Calculated properties

We ran r²SCAN on the Cu-Ag-Au compound Cu₂AgAu₄ (Pbam) and found that its worst-axis ρ0λ is 13.6 ×10⁻¹⁶ Ω m².